At the r2SCAN meta-GGA level, an InHg2CsSe4(001) slab in I222 (13.8 Å thick) shows an E_vac − E_CBM of 3.92 eV. At the HSE06 hybrid DFT level, Ni5Mo in P-62m shows a calculated E_gap of 0.00 eV. At the HSE12s level, Mg2AsSb3 in Cmc21 shows a strong optical absorption onset E_onset at 10 μm⁻¹ of 1.091 eV, a R(589 nm) of 31.06 %, a RI at 589 nm of 2.921, an imaginary part of the refractive index at 589 nm of 1.254, a RI at 193 nm of 1.409 and an imaginary part of the refractive index at 193 nm of 2.210. At the r2SCAN meta-GGA level, a neutral copper monovacancy (VCu) (4-fold site) in Sn4Cu3PdSr2 in P-4m2 (30-atom supercell, referenced to the pure elements) shows a formation energy E_f of 0.50 eV. At the HSE06+D3 level, a sheet of TaVMo2O11 in R3m (2 layers) shows a cleavage energy E_cl of 0.47 J/m². According to DFT (PBEsol), SnHgAg2Se2Te2 in Fmm2 has a length of lattice vector a of 8.721 Å, a lattice constant b of 8.915 Å, a lattice parameter c of 12.38 Å, a crystal density of 6.542 g cm⁻³, an average nearest-neighbor distance of 2.648 Å and a mean interatomic distance between selenium and its 4 nearest neighbouring atoms of 2.634 Å. According to rev-vdW-DF2, PdLaMg2 in Cmcm has a density of states within about 0.2 eV of the Fermi energy of 0.603 states/eV per atom. At the HSE06 hybrid DFT level, an AlNaSe2(010) slab in C2/c (8.8 Å thick) shows a calculated lowest direct band-gap energy E_dir of 3.802 eV.